Q: What does PBEsol give for Mn diffusion along the Σ11 symmetric tilt grain boundary of fcc Rh with boundary plane (113) and tilt axis [1-10] (remark: the same calculation in r2SCAN missed its lab check)?
A: The segregation energy from its most stable site in bulk Rh (negative if bound) is -0.05 eV.